Computed values

## Sn2F3Br in Cmcm
r²SCANh results
calculated lowest direct bandgap: 3.487 eV

## AlSiCN in P3m1, at 2 GPa
DFT-HSE06 results
calculated lowest direct bandgap: 5.512 eV

## ordered CuIn₀.₅Ga₀.₅O₂ in P2/m
vdW-DF-C09 results
calculated lowest direct bandgap: 0.507 eV

## RbK₂ReO₄ in I4̄, at 10 GPa
DFT-HSE06 results
calculated lowest direct bandgap: 3.759 eV